{"formula": "PdAg2S", "sg": "Cmcm", "xc": "r2SCAN+rVV10", "enthalpy of formation [eV atom⁻¹]": -0.20}
{"formula": "orthorhombic Hf2ZrZnN", "sg": "Cmcm", "xc": "Ziman's formula (on r2SCAN's electron-phonon coupling, with PBEsol's spin-orbit correction)", "(1/ρ)(dρ/dT) of the phonon-limited resistivity at 300 K in r2SCAN with any SOC correction [% per K]": 0.369}
{"formula": "rocksalt barium oxide", "case": "temperature: 300, carriers: electrons, doping: 19", "xc": "AMSET in r2SCAN with spin-orbit coupling", "AMSET electron drift mobility at T = 300 K [cm2/V·s]": 27, "AMSET-predicted Seebeck coefficient α at 300 K for 10¹⁹ cm⁻³ electron doping [μV/K]": -253, "(S²σ)_max (n-type, T = 300 K, AMSET) [μW/(cm K²)]": 17.8, "experiment": "electron mobility 5 cm²/(V s) (298 K)"}
{"formula": "rhombohedral LiCa3OsO6", "sg": "R-3c", "case": "double counting: following, kelvin: 600, wavelength: 200", "xc": "r2SCAN+DMFT at 600 K with no U on the anions, paramagnetic, at long wavelengths", "long-wavelength index of refraction from dynamical mean-field theory": 2.66}
{"formula": "tetragonal BaPdGa6(0 0 1) slab", "sg": "P4/mmm", "xc": "r²SCAN", "γ_surf [J m⁻²]": 0.96}
{"formula": "rhombohedral CdAlSbTe", "sg": "R3m", "xc": "r²SCAN", "electronic dielectric permittivity ε_el (r2SCAN meta-GGA)": 9.03}
{"formula": "La4Co2Sn5", "sg": "C2/m", "xc": "r²SCAN", "mean atomic volume [Å3/atom]": 26.6}
{"formula": "cubic CoPbGe", "sg": "F-43m", "xc": "r²SCAN", "density [g/cm^3]": 10.01, "energy relative to competing phases [meV atom⁻¹]": 413, "E_coh [eV atom⁻¹]": 3.46, "Fermi-level density of states [per eV per atom]": 0.60}
{"formula": "tetragonal Be4Se3S", "sg": "P-4m2", "case": "temperature: 300, grain: 20, mass of: S, mass: 48.9", "xc": "Boltzmann equation in r2SCAN+rVV10, with S's mass set to 48.9", "average lattice thermal conductivity at 300 K for a grain size of 20 nm (BTE, r2SCAN, atomic mass of one element modified) [W m⁻¹ K⁻¹]": 10.13}
{"formula": "rhombohedral HgIn2Se3", "sg": "R3m", "xc": "HSE", "remark": "without spin-orbit coupling", "calculated E_gap [eV]": 0.07}
{"formula": "monoclinic Pb3ZnTa2O9", "sg": "Cm", "xc": "r²SCAN", "density [g/cm^3]": 9.59, "energy relative to competing phases [meV atom⁻¹]": 38, "E_coh [eV atom⁻¹]": 5.61}
{"formula": "cubic perovskite AgMgF3", "xc": "r2SCAN+rVV10", "net magnetic moment μ [μB/atom]": 0.00}